Formula  Symmetry  Method  Result
simple cubic elemental tin  -  DFT (r2SCAN)  mean atoms-in-molecules (AIM) basin volume for Sn 28.5 Å^3
Sm2B4O9  P-1  r2SCAN shifted to the HSE06 gap  long-wavelength limit of the optical refractive index n∞ 1.81; high-frequency dielectric constant 3.26; n at 589 nm 1.82; static electronic birefringence 0.035; Δn at 589 nm 0.036; Abbe number Vd 71